Simulation summary

Sc3SbAs2Se3Te6, freestanding sheet / WC (remark: doubtful: the cell and its end members may not have kept one structure) / mixing enthalpy ΔH_mix with respect to ScSbSeTe2 and ScAsSeTe2 in the same 2D structure: -0.350 meV per atom